| Crystal | Space group | System | Method | Remark | Substitution energy [eV] |
|---|---|---|---|---|---|
| trigonal PtSr3 | P312, No. 149 | Y-on-Sr substitution (YSr), 1/18 substitution | r2SCAN meta-GGA | - | 0.2 |
| MoTaSe4 | - | Sb-on-Se substitution (SbSe) (next to 3 Ta) in a sheet, 1/24 substitution | DFT-LDA | doubtful: it includes the strain energy of another functional's geometry | 2.2 |
| monoclinic BiGaSr4 | C2/c, No. 15 | Ge-on-Bi substitution (GeBi), 1/4 substitution | r2SCAN meta-GGA | - | 1.1 |
| tetragonal AlIr2NbCa | I-4m2, No. 119 | Ge-on-Al substitution (GeAl), 1/5 substitution | r2SCAN meta-GGA | - | 0.6 |
| tetragonal Al3SrSi | I4mm, No. 107 | Sb-on-Si substitution (SbSi), 1/5 substitution | r2SCAN meta-GGA | - | 0.1 |
| rhombohedral MnCr3Hf2 | R-3m, No. 166 | Ta-on-Hf substitution (TaHf), 1/8 substitution | LAK | doubtful: it includes the strain energy of another functional's geometry | -0.1 |
| Mg4Au3Ga | P4/mmm | Zn substituting for Ga, 1 in 4 | DFT (PBEsol) | - | 0.1 |
| tetragonal In2CuLiSe4 | I-42m, No. 121 | Sn-on-In substitution (SnIn), 1/8 substitution | PET-MAD-S 1.6 (machine-learned potential) | - | 1.2 |
| triclinic Sn2SiGe3 | P1, No. 1 | Sb-on-Ge substitution (SbGe) (site 3 of 6), 1/12 substitution | SevenNet-0 (machine-learned potential) | - | 0.3 |
| Cs2PdSb2 | C2/c | Cu substituting for Pd, 1 in 6 | PET-OMAD-S (machine-learned potential) | - | 0.9 |
| B2 AlIr | Pm-3m, No. 221 | Sb-on-Ir substitution (SbIr), 1/16 substitution | DFT-LDA | doubtful: it includes the strain energy of another functional's geometry | 5.1 |
| In5Ga3P8 | P1 | Sn substituting for In (site 1 of 5), 1 in 10 | BEEF-vdW | doubtful: it includes the strain energy of another functional's geometry | 1.1 |